Simulation summary

According to DD-r2SCAN, a Tl_{Si} center in Si (ground-state structure at each charge state q) has an Ω_rel at q = 0 of 12.5 Å³, a slope of the defect formation energy versus biaxial strain in the (001) plane (tensile positive) for charge state 0 of -97 meV/%, a strain derivative of the defect formation energy for uniaxial stress along [110] (tensile strain positive), charge state 0, minimum over defect orientations of -72 meV/% and a dE_f/dε for uniaxial stress ∥ [110] (ε > 0 in tension, q = 0, max. over orientations) of -19 meV/%. According to ωB97M-V//ωB97X-D3(BJ), the gas-phase dissociative electron attachment e⁻ + SnMe3(O2CH) → SnMe2(O2CH)⁻ + CH3 (remark: not checked against measurements) has a thermochemical threshold at 0 K of 0.69 eV.